{"compound": "Li2BaAs2", "space_group": "I4/mmm", "system": "(100) surface, 6.7 Å film", "method": "HSE06", "surface energy [J/m2]": 0.89}
{"compound": "Ga₃Pd(100) surface", "space_group": "Cmcm, No. 63", "system": "5.1 Å thick film", "method": "optB88-vdW", "remark": "doubtful: it includes the strain energy of another functional's geometry", "surface energy [J/m2]": 0.94}
{"compound": "AlCo₂Zr₂(010) surface", "space_group": "Immm, No. 71", "system": "7.8 Å thick film", "method": "HISS", "remark": "doubtful: it includes the strain energy of another functional's geometry", "surface energy [J/m2]": 2.27}
{"compound": "FeTi₂(101) surface", "space_group": "I4/mmm, No. 139", "system": "8.4 Å thick film", "method": "EAM (force field)", "surface energy [J/m2]": 2.02}